## the reaction COH* → CO* + H* on Si-terminated C54-TiSi2(111)
harmonic transition-state theory on r²SCAN+rVV10//rev-vdW-DF2 results
remark: the same calculation in rev-vdW-DF2 missed its lab check on barriers
decadic logarithm of the forward rate coefficient in s⁻¹ at 200 °C: 7.5
decadic logarithm of the forward rate coefficient in s⁻¹ at 300 °C: 8.4
decadic logarithm of the forward rate coefficient in s⁻¹ at 400 °C: 9.1
log10 k_b (s⁻¹ per site, unit coverages) at 300 °C: -2.7

## monoclinic HfO2 [P21/c], F on O's site next to a vacancy of O, on the O site with 3 Hf neighbours at a mean 2.08 Å and the O site with 3 Hf neighbours at a mean 2.08 Å, net spin 1 μB at charge +2 and 0 μB at charge +1, in a metastable form at charge +1
DFT (r2SCAN) results
remark: the pair isn't bound at some charges; such values missed their lab check
Franck–Condon shift d_FC in charge state +2, from the geometry of charge state +1: 1.03 eV
S (q = +2, from the q = +1 geometry): 34
ħΩ (charge +2, +2/+1 configuration coordinate): 24 meV
Franck–Condon shift d_FC in charge state +1, from the geometry of charge state +2: 0.94 eV
S (q = +1, from the q = +2 geometry): 32
ħΩ (charge +1, +2/+1 configuration coordinate): 23 meV

## bare wz-ZnO(10-10), reaction Zn* + 2 HCl(g) + 2 N2H4(g) → Zn vacancy holding 2 H + ZnCl2(N2H4)2(g) at a top Zn atom (originally bonded to 3 O), cell area 1.34 nm²
HSE06-D3(BJ)//r²SCAN+rVV10 results
remark: not checked against measurements; the last uptake includes an O atom's return to its site
overall reaction energy per removed atom: -3.17 eV

## CaF2 [Fm-3m], fluorite-type structure, in shear on (001) along [100], other stresses relaxed
DFT (r2SCAN) results
lowest Christoffel eigenvalue ρv² over all propagation directions at 21% shear strain: 12.2 GPa

## 2×1-reconstructed silicon (001) surface passivated with chlorine, reaction GeCl2(g) + Cl* → GeCl3* (insertion in a surface bond) at a surface Ge atom next to Si, simulation cell of area 2.36 nm²
r²SCAN+rVV10 results
length of the new Ge-Ge bond in the product: 2.45 Å
equilibrium length of the product's newly created Ge-Cl bond: 2.16 angstrom

## Cl on O's site in a stack of orthorhombic Hf0.5Zr0.5O2 between TiN(111) electrodes with 5.6 more O per nm², 1.5 Å from the electrode's outer plane at interface 1, at a site bonded to 2 Hf + 3 Ti, 6.3×10¹³ per cm²
hybrid DFT (HSE06) results
remark: one site in one model; run without spin; only its sign was checked against measurements
change in electron barrier height, ΔΦ_B,n (positive = higher EWF): -0.10 eV

## gas-phase dissociation B(vinyl)Cl2 → BCl2 + C2H3
B2GP-PLYP-D3(BJ)//ωB97X-D3(BJ) results
remark: not checked against measurements
bond cleavage energy at 0 K: 4.97 eV

## the reaction SiH3N(CH3)2* → SiH2N(CH3)2* + H* on Si-terminated hexagonal MoSi2(10-11)
r²SCAN+rVV10//rev-vdW-DF2 results
remark: not checked against measurements; the surface itself rearranges
reaction energy E_rxn, non-interacting separate adsorbates: -1.55 eV

## adsorbed Cl monomer on clean α-Al2O3(0001)
r²SCAN+rVV10 results
remark: may depend on the cell and k-mesh
nearest-neighbor Al distance at the lowest-energy site: 2.13 angstrom
adatom height at the lowest-energy site, relative to the outermost atom of the clean surface: 2.63 angstrom
q_Bader at the most stable adsorption site: -0.78 e
absolute Hirshfeld spin moment of the adatom at its most stable site: 0.08 μB

## intermediate 2 of the Si(NH2)2F-NHSiH3 + H3PO4 reaction (Si–N cleavage, aqueous, silicon nitride cluster model), 6 further explicit waters, etchant at 1 mol/L, associative path; at this point: adduct
ωB97M-V/SMD//B3LYP-D4 results
Si-N Wiberg bond order (bond to the leaving group): 0.82
q_IAO(central Si): 1.85 e
IAO-derived partial atomic charge on the N being displaced: -1.19 e
Wiberg bond index (WBI) for the new Si-O bond: 0.66

## gas-phase dissociative ionization e⁻ + NEt3 → CH3CH2N(CH2)CH2CH3⁺ + CH3 + 2 e⁻, parent molecule: triethylamine
ωB97M-V//ωB97X-D3(BJ) results
0 K thermochemical threshold energy: 8.62 eV

## the (110) surface of cubic (fluorite, Fm-3m) CeO2, with water at a chemical potential of -1.5 eV from a free molecule's energy at 0 K, lowest termination found
r²SCAN+rVV10 results
remark: not checked against measurements
surface energy: 1.44 J/m²
water coverage: 0 H2O per nm²